{"formula": "Sr2Pd", "case": "(001) film, about 10 Å thick, with Ca for the outermost Sr", "xc": "DFT-r2SCAN", "work function Φ [eV]": 2.5}
{"formula": "BaMgAgGe2", "sg": "I-4m2, #119", "case": "(100) surface plane, thickness t = 9.0 Å", "xc": "HISS+SOC", "work function Φ [eV]": 3.4}
{"formula": "Zr2NbAg", "case": "(110) slab, ca. 7 Å thick, outermost silver exchanged for lithium", "xc": "HSE12s", "work function Φ [eV]": 4.1}
{"formula": "NiCu4", "sg": "I4/m, #87", "case": "(110) surface plane, thickness t = 7.9 Å", "xc": "DFT-PBEsol", "work function Φ [eV]": 4.6}
{"formula": "MnNiSe3", "sg": "R-3, #148", "case": "(0001) surface plane, thickness t = 10.5 Å", "xc": "DFT-PBEsol", "work function Φ [eV]": 5.1}
{"formula": "W2MoGe2Si4", "sg": "I4mm, #107", "case": "(110) surface plane, thickness t = 6.9 Å", "xc": "DFT-PBEsol", "work function Φ [eV]": 4.4}
{"formula": "RhPdZnGa", "case": "(110) slab, ~8 Å thick", "xc": "DFT-HSE06", "work function Φ [eV]": 4.8}
{"formula": "MoIr8", "sg": "I4/mmm, #139", "case": "(100) surface plane, thickness t = 8.1 Å", "xc": "DFT-PBEsol", "work function Φ [eV]": 5.0}
{"formula": "CaCu2As2", "sg": "P-3m1, #164", "case": "(11-20) surface plane, thickness t = 8.0 Å", "xc": "DFT-r2SCAN", "work function Φ [eV]": 4.2}
{"formula": "Ta2WB2", "sg": "P4/mbm, #127", "case": "(100) surface plane, thickness t = 18.2 Å", "xc": "vdW-DF3-opt1", "work function Φ [eV]": 4.5}
{"formula": "HfNbCoSi2", "sg": "C2/m", "case": "(010) surface, 3.8 Å film", "xc": "DFT-r2SCAN", "work function Φ [eV]": 4.5}
{"formula": "Sc2IrPt", "sg": "P4/mmm, #123", "case": "(110) surface plane, thickness t = 4.5 Å", "xc": "DFT-r2SCAN", "work function Φ [eV]": 3.7}
{"formula": "Zr2Ni4ZnAl", "sg": "P-3m1, #164", "case": "(10-10) surface plane, thickness t = 3.5 Å", "xc": "MS-B86bl", "work function Φ [eV]": 3.4}
{"formula": "Ca3RhIn3Ge2", "case": "(10-10) slab, thickness ≈ 13 Å, indices referred to the ordered cell, Y substituted for the outermost Ca", "xc": "DFT-r2SCAN", "work function Φ [eV]": 3.4}
{"formula": "ScHfN2", "sg": "R-3m", "case": "(11-20) surface, 4.8 Å film", "xc": "r²SCAN+SOC", "work function Φ [eV]": 2.9}
{"formula": "MgY2Sc", "sg": "P4mm, #99", "case": "(110) surface plane, thickness t = 9.9 Å", "xc": "DFT-HSE06", "work function Φ [eV]": 3.1}